First-principles data

AuSbTe (No. 14) by r2SCAN+rVV10 => C11 84.2 GPa, C12 24.8 GPa, C13 29.4 GPa, C22 26.8 GPa, C23 21.5 GPa, C33 87.0 GPa
RhPd8Zn2 (No. 12) by r2SCAN => n(Rh 4d) per atom summed over filled states 8.4, band center ε_4d − EF of occupied Rh states -2.25 eV, n(Pd 4d) per atom summed over filled states 9.4, band center ε_4d − EF of occupied Pd states -2.66 eV, n(Zn 3d) per atom summed over filled states 10, band center ε_3d − EF of occupied Zn states -6.95 eV
Cs3Li2GaMo4O16 (No. 122) by r2SCAN shifted to the HSE06 gap => direct-transition absorption onset at α = 1 × 10⁴ cm⁻¹ 5.78 eV, theoretical absorption onset relative to the band gap 0.04 eV, direct-transition absorption onset at α = 10 × 10⁴ cm⁻¹ 5.98 eV, α at 589 nm (direct transitions only) 0.00 per μm, ideal PCE at 0.5 μm absorber thickness (direct transitions only) 0.0 %
ZrTa2C3 (No. 71) by r2SCAN => n(Zr 4d) per atom summed over filled states 2.9, n(Ta 5d) per atom summed over filled states 3.6, n(C 2p) per atom summed over filled states 3.4, band center ε_2p − EF of occupied C states -4.36 eV
CuFeSe2 (No. 111) by r2SCAN => C11 72.1 GPa, C12 28.7 GPa, C13 27.1 GPa, C33 55.3 GPa, C44 21.4 GPa, C66 24.8 GPa
Sc2NiRhIn4 (Amm2) by r2SCAN => mean Sc Bader volume 12.8 Å3, mean Ni Bader volume 18.0 Å3, mean Rh Bader volume 23.2 Å3, mean In Bader volume 22.5 Å3
Ca3Si5 (No. 189) by r2SCAN => K0 54 GPa
RbCo2RhCl8 (No. 148) by r2SCAN+U+rVV10 => distance between the nearest cobalt and chlorine atoms 2.21 Å, distance between the nearest rhodium and chlorine atoms 2.35 Å, distance between the nearest rubidium and chlorine atoms 3.53 Å
Zr4FeRh (No. 124) by r2SCAN => orbital-resolved DOS at EF for Zr 4d (eV⁻¹ per Zr atom) 0.90, orbital-resolved DOS at EF for Fe 3d (eV⁻¹ per Fe atom) 0.64, orbital-resolved DOS at EF for Rh 4d (eV⁻¹ per Rh atom) 0.32
η-Nb3Fe3N by r2SCAN => avg. Bader charge (Nb) 1.00 e, avg. Bader charge (Fe) -0.40 e, avg. Bader charge (N) -1.79 e
MnPtCuZn (F-43m) by r2SCAN => distance between the nearest manganese and copper atoms 2.61 Å, distance between the nearest manganese and zinc atoms 2.61 Å, distance between the nearest platinum and copper atoms 2.61 Å
Sr3Cu2Al9 (No. 71) by r2SCAN => C11 128 GPa, C12 41.0 GPa, C13 27.8 GPa, C22 79.4 GPa, C23 37.2 GPa, C33 119 GPa